compound  symmetry  case  method  E$_g$(G0W0) − E$_g$(HSE06) [eV]
B3NO6  C2  start: HSE06  derived from G₀W₀@HSE06  3.73
Na$_2$ZnH$_2$O  #36  -  derived from G₀W₀@HSE06  1.46
MgCdZn2O4  I-42m  -  derived from G₀W₀@HSE06  0.95
cadmium silicon phosphide chalcopyrite  -  -  derived from G₀W₀@HSE06  0.32
Zr$_3$NS$_4$O$_{17}$F$_5$  #1  start: HSE06  derived from G₀W₀@HSE06  2.50
Sc$_4$Ge$_4$NO$_2$F$_{27}$  #6  start: HSE06  derived from G₀W₀@HSE06  3.12
Rb$_2$Ba$_2$OTe$_2$  #139  -  derived from G₀W₀@HSE06  1.10
CdTe (cadmium telluride)  #204  start: HSE06  derived from G₀W₀@HSE06  1.04
Al2S3  I-42d  start: HSE06  derived from G₀W₀@HSE06  1.96
Na2Cd12Se2S13  P1  start: HSE06  derived from G₀W₀@HSE06  0.66
Na$_2$Cd$_3$S$_6$  #5  -  derived from G₀W₀@HSE06  0.74
AlN (aluminum nitride)  #223  -  derived from G₀W₀@HSE06  1.18
KTlBiF$_6$  #47  -  derived from G₀W₀@HSE06  2.09
K8Pb2O7(O2)  P1  -  derived from G₀W₀@HSE06  1.62
K$_2$TlBi$_2$F$_{10}$  #14  -  derived from G₀W₀@HSE06  2.33
cubic perovskite lead zirconate  -  -  derived from G₀W₀@HSE06  0.49
Sn$_3$As$_8$  #199  start: HSE06  derived from G₀W₀@HSE06  0.36
Na$_7$BiSn$_2$O$_{10}$  #5  start: HSE06  derived from G₀W₀@HSE06  1.34
CdBr$_2$Cl$_3$  #1  start: HSE06  derived from G₀W₀@HSE06  1.54
Si3As2  P63/mmc  start: HSE06  derived from G₀W₀@HSE06  0.48
TlCd5O(OH)6F5  Pm  -  derived from G₀W₀@HSE06  1.06
NaInO$_2$ (sodium indate)  #166  -  derived from G₀W₀@HSE06  1.09
Rb$_3$SeS$_2$  #55  -  derived from G₀W₀@HSE06  1.24
Rb4WS5  P21  start: HSE06  derived from G₀W₀@HSE06  1.06
Al$_5$N$_6$  #44  -  derived from G₀W₀@HSE06  1.25
Rb$_3$S$_2$F  #176  -  derived from G₀W₀@HSE06  1.73
HgCd2O3  R-3m  -  derived from G₀W₀@HSE06  0.41